{"formula": "RuSi", "sg": "Pm-3m", "case": "0.2 at.% excess Si", "xc": "RPBE + dilute-defect thermodynamics", "remark": "the same calculation in r2SCAN missed its lab check on diffusion in compounds", "effective diffusion activation energy at 300 °C, Ru-site vacancy mechanism, E_f + Em [eV]": 3.65, "effective diffusion activation energy at 300 °C, Si-site vacancy mechanism, E_f + Em [eV]": 3.09, "Q_eff (300 °C, Ru antisite-vacancy pair, formation + migration) [eV]": 8.42, "effective activation energy for divacancy-mediated diffusion at 300 °C (formation + migration) [eV]": 3.72}